formula; space group; method; result
Hg2Ag4CaSr5; C2/m; HSE03; density of states within about 0.4 eV of the Fermi energy 0.700 states/eV per atom
Li2W3; I4/mmm; DFT-r2SCAN; "density of states within about 0.4 eV of the Fermi energy 0.797 states/eV per atom; max. Γ phonon freq. (computed cell) 435.7 1/cm"
NiMnCo4Fe6; C2/m; rVV10; "density of states within about 0.4 eV of the Fermi energy 1.042 states/eV per atom; spin polarization ratio near the Fermi energy -29.01 %; highest spin moment of any atom 2.618 μB"
Ga4Al2BSb7; R3m; DFT-r2SCAN; density of states within about 0.4 eV of the Fermi energy 0.049 states/eV per atom